{"formula": "triniobium aluminide", "sg": "Pm-3n", "case": "free-standing [100] nanowire (d = 1.02 nm), modeled as a periodic Al6Nb18 cell of 24 atoms", "xc": "PBEsol on rescaled r2SCAN geometries", "largest atomic magnetic moment [μB]": 0.30, "lowest atomic magnetic moment (negative if opposed to the largest) [μB]": -0.08, "net sum of the atomic magnetic moments (per 24-atom cell) [μB]": 0.91}